{"compound": "zinc-blende InP", "system": "hydrogen-sulfur pair (H_{i}–S_{P}), charge 0, C3v symmetry, local vibrational mode: the 3rd highest of 4 found about its light atoms, 2-fold degenerate, in a phonon gap", "method": "PBEsol at r²SCAN's lattice", "remark": "its lab check passed, but had no case like this; the structure may be metastable in r2SCAN", "harmonic frequency calculated in the 64-atom host supercell with one k-point [cm-1]": 247}
{"compound": "a-SiCN:H (21 at.% H, Si46N32C26H28)", "system": "reaction Si-N + H2 → Si-H + H-N of one molecule with one Si-N bond, one 1.87 Å bond picked for low TS energy and forming Si–N–Si angles of 108° and 133°, with 3 N and 1 C on the attacked Si and 3 Si on the leaving N", "method": "PBE0-D3(BJ) on r²SCAN+rVV10 geometries", "remark": "not checked against measurements; the glass is a bond-switching model; this glass's gap and easiest reactions may be those of defects", "energy of the pre-reaction complex relative to the gas-phase molecule and the bare glass [eV]": 0.80}
{"compound": "Zr4Al3", "space_group": "P6/mmm", "system": "vacancy-nitrogen pair (V_{Al}–N_{i})", "method": "r2SCAN", "relaxation volume V_rel calculated with a supercell of 189 lattice sites [Å3]": 7.3, "separation between the defect atom and its nearest Zr neighbour [Å]": 2.01, "N defect to vacant-site-center distance [Å]": 2.76}
{"compound": "bare Ir(111)", "system": "ordered monolayer of the phosphonic acid C18H39O3P (R-PO(OH)2 → RPO3* + H2, R = octadecyl), 5.24 molecules per nm², 1 per cell", "method": "r²SCAN+rVV10 on rev-vdW-DF2 geometries", "remark": "not checked against measurements; a thicker slab probably binds a little more strongly", "grafting energy per molecule from the vapour onto the ungrafted surface (favourable when negative) [eV]": -2.48}
{"compound": "NbI5* + H* → NbI4* + HI* at the Si-terminated (10-12) facet of NbSi2 with 9.8 H per nm² already preadsorbed", "system": "1.53 nm² surface supercell", "method": "optB88-vdW//rev-vdW-DF2", "remark": "the same calculation in rev-vdW-DF2 missed its lab check on clean surfaces' barriers; the barrier may be too high, as the path starts above the reactants' lowest state; the surface itself rearranges; the layer rearranges into a higher form than its reference, and a lower one may exist", "difference in gas-referenced transition-state energy between the covered and clean surfaces (covered − clean) [eV]": 1.71}
{"compound": "rutile SnO2", "space_group": "P4_2/mnm", "system": "substitutional mercury on the tin site (HgSn), charge +1, spin 1/2, about C2h symmetry, nucleus: O with 1 Hg at 2.04 Å and 2 Sn at 2.11 Å, 3.01 Å from the atom with the most spin, mean of 2 alike", "method": "r²SCAN on HSE06 geometries", "remark": "in a test radical the isotropic part was over 25% off the all-electron value", "isotropic part of the ¹⁷O hyperfine tensor [MHz]": -11.1, "¹⁷O anisotropic HFCC A_aniso (A∥ = A_iso + 2A_aniso) [MHz]": -5.65}
{"compound": "gaseous BMe3(SMe2)⁺", "system": "doublet, cation of: (dimethyl sulfide)trimethylboron", "method": "ωB97X-D3(BJ)", "θ_max(C–B–S) [°]": 116}
{"compound": "AlN(10-10) (clean surface)", "system": "C atom (bonded to 2 F and 2 C; one of 4 alike) of intact adsorbed octafluorocyclobutane, coverage 1.08 × 10¹⁴ cm⁻²", "method": "r²SCAN on r²SCAN+rVV10 geometries", "remark": "less sure, as electrons probably drifted into a level that the hole pulls down", "QTAIM charge of C in the presence of the core hole, including the hole's charge [e]": 0.41, "adsorbate Bader electron gain in the core-hole state (overstates charge transfer)": 0.22}
{"compound": "zinc-blende SiGe", "space_group": "F-43m", "system": "Sb on Si's site next to a vacancy of Si, an ordered alloy, net spin 0 μB at charge +1 and 1 μB at charge 0", "method": "DD-r²SCAN", "remark": "the same atoms are lower as another defect; the spin is unsure; such barriers missed their lab check, and real ones can be far lower", "electron capture barrier from Marcus theory (initial charge state +1) [eV]": 1.62, "classical activation energy for hole capture at charge 0, from the CC diagram [eV]": 0.10, "hole capture barrier from Marcus theory (initial charge state 0) [eV]": 0.04}
{"compound": "RuCl(CO)3 + SiCl4 abstraction channel of the gas-phase RuCl2(CO)3 + SiCl3 reaction", "method": "PBE0-D3(BJ)//ωB97X-D3(BJ)", "remark": "the same calculation in ωB97M-V missed its lab check on transition metals' reaction enthalpies", "heat of reaction ΔH at 298 K [kJ mol⁻¹]": -152.4}
{"compound": "H/Si(111) (1 ML, one H on each top Si)", "system": "S atom (bonded to 2 Si of the surface) of adsorbed atomic S, coverage 0.87 × 10¹⁴ cm⁻²", "method": "HSE06 ΔSCF on r²SCAN+rVV10 geometries", "remark": "not checked against measurements; at best metastable, as a reacted form is lower; a bond of the surface opens", "ΔBE(S 2p3/2) vs. gas-phase H2S (reference S bonded to 2 H) [eV]": -3.94}
{"compound": "amorphous 2:1:3 indium-gallium-zinc oxide", "system": "In atom (bonded to 4 O; 3.70 Å from the defect) at an O vacancy holding one H (charge -1; as H on metal; the missing O was bonded to 3 In; nearest metals In at 2.1 Å, In at 2.6 Å, In at 2.6 Å, Ga at 2.6 Å and Ga at 3.1 Å)", "method": "LAK on r²SCAN geometries", "remark": "such values missed their lab check, which had only other elements; a learned potential made the glass; the structure isn't a minimum in HSE06; it may ionize in a larger cell; metals trap two of the electrons, and in HSE06 such forms are almost never as stable as charge +1", "¹¹⁵In quadrupolar coupling constant C_Q [MHz]": 84}